Computed values

Compound; Space group; Functional; Result
ordered Sc0.5Ga0.25Al0.25N; Cm, #8; DFT (PBE); "average nearest-neighbor distance around Sc (CN = 6) 2.212 Å; average nearest-neighbor distance around Ga (CN = 6) 2.190 Å"
AlSc4YN6; Pm, #6; DFT (PBEsol); "average nearest-neighbor distance around Sc (CN = 6) 2.241 Å; average nearest-neighbor distance around Al (CN = 6) 2.196 Å"
AlSc2Y2N5; Cm, #8; DFT (PBEsol); average nearest-neighbor distance around Sc (CN = 6) 2.277 Å
ordered Sc0.125Al0.625In0.25N; P2/m, #10; DFT (PBEsol); "average nearest-neighbor distance around Sc (CN = 6) 2.177 Å; average nearest-neighbor distance around Al (CN = 6) 2.078 Å"
AlSc3YN5; Cm, #8; DFT (PBEsol); "average nearest-neighbor distance around Sc (CN = 6) 2.249 Å; average nearest-neighbor distance around Al (CN = 6) 2.201 Å"